Task: estimate the DFT (r2SCAN) result for trigonal Ta8Hg2Zn2C7 (P-3m1, #164).
Answer: density 13.74 g/cm^3, energy of cohesion 6.88 eV atom⁻¹ and DOS at E_F 0.274 per eV per atom

Q: What does DFT (r2SCAN) give for Zr30In5CBi18 (R-3m)?
A: The density is 9.52 g/cm^3, the energy above the lowest-energy combination of other phases is 30 meV/atom, the energy of cohesion is 4.76 eV atom⁻¹ and the DOS at E_F is 0.35 per eV per atom.

Q: What does DFT (r2SCAN) give for tetragonal CsSc6Fe2Os2Te2 (P4/mmm, #123)?
A: The density is 6.10 g/cm^3, the energy above the lowest-energy combination of other phases is 56 meV/atom, the energy of cohesion is 4.86 eV atom⁻¹ and the DOS at E_F is 0.37 per eV per atom.

Q: What does DFT (r2SCAN) give for AcAs (Fm-3m)?
A: The density is 7.50 g/cm^3, the energy above the lowest-energy combination of other phases is -452 meV/atom and the energy of cohesion is 4.98 eV atom⁻¹.

Q: What does DFT (r2SCAN) give for tetragonal Sr2YW2N6 (I4/mmm, #139)?
A: The density is 7.66 g/cm^3, the energy of cohesion is 5.98 eV atom⁻¹ and the DOS at E_F is 0.099 per eV per atom.

Task: estimate the r2SCAN+rVV10 result for triclinic KNa5(C2O4)3 (P-1, #2).
Answer: density 2.43 g/cm^3, energy above the lowest-energy combination of other phases 33 meV/atom and energy of cohesion 5.30 eV atom⁻¹

Q: What does DFT (r2SCAN) give for Ta7PtB8 (Pmmn)?
A: The density is 14.50 g/cm^3, the energy above the lowest-energy combination of other phases is 6 meV/atom, the energy of cohesion is 7.77 eV atom⁻¹ and the DOS at E_F is 0.25 per eV per atom.

Task: estimate the PBE0 result for monoclinic Sr16Hf7VO32 (P2/m, #10).
Answer: density 6.36 g/cm^3 and energy above the lowest-energy combination of other phases 14 meV/atom

Q: What does DFT (r2SCAN) give for orthorhombic MoNiPd (Pmmn, #59)?
A: The density is 10.71 g/cm^3, the energy above the lowest-energy combination of other phases is 32 meV/atom, the energy of cohesion is 4.83 eV atom⁻¹ and the DOS at E_F is 0.63 per eV per atom.

Task: estimate the DFT (r2SCAN) result for monoclinic Rb8WMo8Sb6TeO48 (C2, #5).
Answer: density 4.86 g/cm^3, energy above the lowest-energy combination of other phases 21 meV/atom and energy of cohesion 4.91 eV atom⁻¹

Q: What does DFT (r2SCAN) give for W6Re2PtC7 (P-3m1)?
A: The density is 16.63 g/cm^3, the energy above the lowest-energy combination of other phases is 45 meV/atom, the energy of cohesion is 7.76 eV atom⁻¹ and the DOS at E_F is 0.21 per eV per atom.

Task: estimate the r2SCAN+rVV10 result for rhombohedral Li3Cu3MgTe4 (R3m, #160).
Answer: density 5.54 g/cm^3, energy above the lowest-energy combination of other phases 36 meV/atom and energy of cohesion 3.30 eV atom⁻¹

Task: estimate the r2SCAN+rVV10 result for TaMo2B2 (P4/mbm).
Answer: density 11.18 g/cm^3, energy above the lowest-energy combination of other phases 94 meV/atom, energy of cohesion 7.06 eV atom⁻¹ and DOS at E_F 0.48 per eV per atom

Task: estimate the r2SCAN+U result for monoclinic La2Ni2O5 (C2/c, #15).
Answer: density 6.88 g/cm^3 and energy above the lowest-energy combination of other phases 92 meV/atom

Task: estimate the optB86b-vdW result for tetragonal Cu4Zn (I4/mmm, #139).
Answer: density 8.79 g/cm^3, energy above the lowest-energy combination of other phases 25 meV/atom and DOS at E_F 0.29 per eV per atom

Task: estimate the DFT (r2SCAN) result for KHf2Sb2O (P4/mbm).
Answer: density 6.94 g/cm^3, energy above the lowest-energy combination of other phases 41 meV/atom, energy of cohesion 4.96 eV atom⁻¹ and DOS at E_F 0.42 per eV per atom

Task: estimate the DFT (r2SCAN) result for rhombohedral Sc2Hf2GaC3 (R-3m, #166).
Answer: density 7.78 g/cm^3, energy above the lowest-energy combination of other phases 31 meV/atom, energy of cohesion 6.67 eV atom⁻¹ and DOS at E_F 0.34 per eV per atom

Task: estimate the r2SCAN+rVV10 result for rhombohedral TlGaF6 (R-3, #148).
Answer: density 6.29 g/cm^3, energy above the lowest-energy combination of other phases 26 meV/atom and energy of cohesion 3.82 eV atom⁻¹

Q: What does DFT (r2SCAN) give for cubic SiO2 (Im-3m, #229)?
A: The density is 1.65 g/cm^3, the energy above the lowest-energy combination of other phases is 26 meV/atom and the energy of cohesion is 6.44 eV atom⁻¹.
Experiment gives SiO2 (amorphous, fused quartz) a density of 2.2 g/cm³ (298 K). Experiment gives SiO2 (α-quartz, P3221) a cohesive energy of 1859 kJ/mol (298 K, enthalpy of atomisation from thermochemical data).

Q: What does r2SCAN+rVV10 give for LiVSi2N4 (P63/mmc)?
A: The density is 3.91 g/cm^3, the energy above the lowest-energy combination of other phases is 263 meV/atom and the energy of cohesion is 5.55 eV atom⁻¹.

Task: estimate the DFT (r2SCAN) result for rhombohedral ordered Ga0.5Al0.5Te (R3m, #160).
Answer: density 4.53 g/cm^3, energy above the lowest-energy combination of other phases 6 meV/atom and energy of cohesion 3.21 eV atom⁻¹

Q: What does DFT (r2SCAN) give for triclinic Ni17Rh2O20 (P-1, #2)?
A: The density is 6.95 g/cm^3, the energy above the lowest-energy combination of other phases is 35 meV/atom and the energy of cohesion is 4.86 eV atom⁻¹.

Task: estimate the DFT (r2SCAN) result for orthorhombic CsRbLaPd5As2 (Cmcm, #63).
Answer: density 7.13 g/cm^3, energy above the lowest-energy combination of other phases 3 meV/atom, energy of cohesion 3.85 eV atom⁻¹ and DOS at E_F 0.24 per eV per atom

Task: estimate the DFT (r2SCAN) result for trigonal Zr4Fe7Si (P-3m1, #164).
Answer: density 7.28 g/cm^3, energy above the lowest-energy combination of other phases 8 meV/atom, energy of cohesion 5.33 eV atom⁻¹ and DOS at E_F 0.43 per eV per atom